Calculated properties

With PBEsol, we obtain for CsGeBrCl₂ (P4/mmm) an electron effective mass of 0.07 mₑ.